First-principles data

DFT-r2SCAN predicts that H3 Li2 Pt1 (No. 71) has an enthalpy of formation of -0.49 eV per atom.

r2SCAN+rVV10 gives α-GeTe (R3m) a calculated band gap of 0.52 eV. Measurements on it find an optical gap of 0.8 eV (crystalline, approximate absorption edge, probably Burstein-shifted above the true gap).

r2SCAN+rVV10 predicts that Na1 Nb2 S4 (No. 10) has a density ρ of 3.98 g/cc, an E_coh of 5.13 eV per atom and a Fermi-level density of states of 0.531 per eV per atom.

DFT-PBEsol predicts that In2 Mg1 Na1 (No. 129) has an electrical resistivity at 300 K of 11.4 μΩ·cm.

DFT-r2SCAN gives Al5 Pt3 Si1 (No. 44) a transparency bandwidth above the lowest plasmon energy of 0.00 eV, a width of the photon-energy interval showing hyperbolic behaviour of 0.00 eV, a C* value in CIELAB colour space of 40, a CIELAB lightness of 91, a colour coordinate a* of -9 and a colour coordinate b* of 39.

linear response in PBEsol predicts that B2 TiRe has an electron-phonon coupling constant of 0.31.

r2SCAN+rVV10 gives As3 Cs1 K1 Ni3 (No. 38) a current spin polarization (I_maj − I_min)/(I_maj + I_min) of 0.0 %, a Fermi velocity (RMS average) of 3.35 10⁵ m/s, a minimum plasma frequency over all directions of 0.70 eV, a product of bulk resistivity and electron mean free path of 23.7 10⁻¹⁶ Ω m², a resistivity–mean free path product along the most favorable axis of 8.9 10⁻¹⁶ Ω m² and a highest ρλ among the transport axes of 188.3 10⁻¹⁶ Ω m².

anisotropic Eliashberg theory in r2SCAN predicts that Mg1 Rh4 Y1 (No. 186) has a r2SCAN superconducting critical temperature from the anisotropic Eliashberg equations of 0.0 K.

DFT-r2SCAN gives Al1 Cu2 Mg1 (No. 156) an enthalpy of formation of -0.22 eV per atom.

r2SCAN+rVV10 gives Ag1 Cl5 Li2 Na2 (No. 71) a cell volume per atom of 19.4 Å3/atom.

DFT-PBEsol gives Ba1 Ge1 Hg1 Ru1 (No. 129) a magnetization M of 0.00 Bohr magnetons per atom.

DFT-HSE06 predicts that LiSrF3 (Pm-3m) has a calculated min. direct gap of 9.55 eV.